First-principles data

* RuAl (ruthenium aluminide) (Pm-3m), stretched along [111] with all other stress components relaxed to a constant 4 GPa hydrostatic pressure, stress and strain in excess of their hydrostatic values: DFT (r2SCAN) (remark: run without spin, though a magnetic state lies lower at the highest stress; past the first instability in r2SCAN) length of the most stretched Ru–Al bond at 15% tensile strain 2.952 Å, length of the most stretched Ru–Al bond at 17.5% tensile strain 3.016 Å, length of the most stretched Ru–Al bond at 20% tensile strain 3.080 Å, length of the most stretched Ru–Al bond at 22.5% tensile strain 3.144 Å, length of the most stretched Ru–Al bond at 25% tensile strain 3.208 Å, length of the most stretched Ru–Al bond at 27.5% tensile strain 3.272 Å